Computed values

| formula | case | theory | remark | minimum bond distance r_min(O–Zn) [Å] | longest O-Zn bond distance [Å] | oxygen–zinc bond distance to the adsorbate [Å] |
|---|---|---|---|---|---|---|
| hydroxylated wurtzite ZnO(0001), with 5.6 bridging OH per nm² | surface O atom (bonded to 3 Zn, and to Zn of the adsorbate; 0.1 Å below the adsorbate-free surface's top heavy atom) beside the adsorbed product of the step O-ZnEt* + O3 → O-Zn(OOOEt)* (earlier: ZnEt2 binds at O-H and loses Et as C2H6), coverage 0.92 per nm² | r2SCAN+rVV10 | the slab has an unscreened polarization field; the product may have lower forms | 2.03 | 2.17 | 1.83 |